Crystal  Space group  Functional  Formation energy [eV/atom]
intermetallic Ru4Al9In3  P2/m, no. 10  r2SCAN meta-GGA  -0.42
Al3GaP2As2  Pmm2, no. 25  DFT (PBEsol)  -0.46
PbCdAg2S2Se2  Fmm2, no. 42  SevenNet-l3i5 (machine-learned potential)  -0.25
Nb2W2TiC5 (niobium tungsten titanium carbide)  P3m1, no. 156  DFT (PBEsol)  -0.22
ZrTiGe (zirconium titanium germanide)  P-62m, no. 189  r2SCAN meta-GGA  -0.83
Hf4SnPN2  P-6m2  HSE06 hybrid DFT  -1.27
TaV5N3 (tantalum vanadium nitride)  Cm, no. 8  DFT (PBEsol)  -1.08
WB2 (tungsten boride)  R-3m, no. 166  DFT-LDA  -0.38